Simulation summary

DFT (r2SCAN) predicts that hexagonal InAgSc (P-6m2, No. 187) has an optical reflectivity R at 450 nm of 40 %, an optical reflectivity R at 550 nm of 51 %, an optical reflectivity R at 633 nm of 60 % and an optical reflectivity R at 650 nm of 61 %. DFT (r2SCAN) gives tetragonal Bi4Au5Cu (I4, No. 79) an optical reflectivity R at 450 nm of 67 %, an optical reflectivity R at 550 nm of 74 %, an optical reflectivity R at 633 nm of 75 % and an optical reflectivity R at 650 nm of 75 %.